Relaxed structures from a DFT study of gaseous BMe2(tBu); name: (tert-butyl)dimethylborane

They can include metastable forms and fragments. An ion may have rearranged or come apart. Learned potentials proposed many of the starting structures.

The neutral form of BMe2(tBu) (1 B, 6 C and 15 H atoms, singlet), relaxed in ωB97X-D3(BJ):
22
pbc="F F F"
B 0.033 0.308 -0.888
C -0.971 1.41 -1.402
H -0.904 2.332 -0.8
H -2.006 1.048 -1.257
H -0.855 1.675 -2.464
C 1.036 -0.349 -1.91
H 1.488 -1.302 -1.598
H 1.867 0.374 -2.034
H 0.598 -0.467 -2.915
C 1.427 -0.367 1.193
C 0.008 -0.162 0.636
C -0.724 -1.524 0.602
C -0.761 0.791 1.563
H 1.388 -0.748 2.229
H 2.005 -1.089 0.596
H 1.993 0.58 1.212
H -0.189 -2.261 -0.018
H -0.805 -1.94 1.622
H -1.748 -1.426 0.204
H -0.286 1.786 1.604
H -1.802 0.934 1.232
H -0.792 0.397 2.594

The cation of BMe2(tBu) (1 B, 6 C and 15 H atoms, charge +1, doublet), relaxed in ωB97X-D3(BJ):
22
pbc="F F F"
B -1.011 -0.501 -0.129
C -1.58 -0.937 1.224
H -1.862 -0.056 1.825
H -2.489 -1.539 1.052
H -0.874 -1.527 1.828
C -1.465 -0.523 -1.589
H -1.994 0.429 -1.786
H -0.677 -0.622 -2.346
H -2.201 -1.334 -1.721
C 0.752 1.473 -0.938
C 0.746 0.378 0.096
C 1.518 -0.882 -0.227
C 0.824 0.855 1.52
H 1.708 2.018 -0.821
H -0.046 2.213 -0.772
H 0.709 1.102 -1.969
H 1.321 -1.705 0.477
H 2.589 -0.621 -0.108
H 1.383 -1.227 -1.261
H 0.064 1.617 1.752
H 1.808 1.347 1.639
H 0.777 0.042 2.255

The neutral form of BMe(tBu) (1 B, 5 C and 12 H atoms, doublet), relaxed in ωB97X-D3(BJ):
18
pbc="F F F"
B -1.321 0.176 0.033
C -2.033 -0.241 -1.285
H -3.087 -0.534 -1.17
H -1.496 -1.028 -1.846
H -2.024 0.664 -1.924
C 0.595 1.005 1.579
C 0.215 0.144 0.365
C 0.5 -1.343 0.679
C 1.039 0.575 -0.864
H 1.671 0.908 1.808
H 0.385 2.071 1.393
H 0.025 0.706 2.472
H -0.092 -1.699 1.539
H 0.279 -1.995 -0.181
H 1.567 -1.472 0.933
H 2.12 0.496 -0.65
H 0.833 1.622 -1.139
H 0.824 -0.055 -1.741

The cation of BMe(tBu) (1 B, 5 C and 12 H atoms, charge +1, singlet), relaxed in ωB97X-D3(BJ):
18
pbc="F F F"
B -0.942 -0.034 -0.503
C -2.262 -0.083 -1.185
H -3.047 -0.403 -0.475
H -2.23 -0.8 -2.026
H -2.525 0.916 -1.579
C 0.246 1.027 1.361
C 0.372 0.015 0.186
C 0.679 -1.416 0.716
C 1.449 0.476 -0.835
H 1.216 1.055 1.88
H 0.021 2.045 1.008
H -0.519 0.723 2.092
H -0.078 -1.765 1.434
H 0.766 -2.149 -0.1
H 1.647 -1.375 1.239
H 2.415 0.508 -0.308
H 1.244 1.483 -1.227
H 1.547 -0.225 -1.678

The anion of BMe(tBu) (1 B, 5 C and 12 H atoms, charge -1, singlet), relaxed in ωB97X-D3(BJ):
18
pbc="F F F"
B -1.452 0.316 0.162
C -1.924 -0.291 -1.249
H -2.99 -0.559 -1.296
H -1.328 -1.137 -1.668
H -1.8 0.567 -1.947
C 0.661 0.984 1.578
C 0.166 0.168 0.375
C 0.432 -1.322 0.653
C 0.95 0.609 -0.872
H 1.75 0.847 1.755
H 0.463 2.058 1.422
H 0.11 0.692 2.487
H -0.194 -1.678 1.492
H 0.198 -1.949 -0.224
H 1.492 -1.5 0.925
H 2.046 0.567 -0.706
H 0.699 1.652 -1.143
H 0.721 -0.024 -1.746
